Formula & Symmetry & Theory & Shear modulus G [GPa] & Tensile modulus [GPa] & Poisson's ratio (μ) & Density ρ [g/cm3] & Inverse volume compressibility [GPa] & Universal anisotropic index \\
\hline
CoRh2Ga3 & P4/mmm & r2SCAN meta-GGA & 84.6 & 222 & 0.31 & 10.1 & 196 & 0.15 \\